DFT results

[PBE] Ga1 In10 Sn1 [C2, no. 5], biaxial ε_∥ = +2.4%, (001) plane: DOS within ~0.4 eV of E_F = 0.501 states/eV per atom, half-trace of the in-plane stress tensor (compression negative) = 0.239 GPa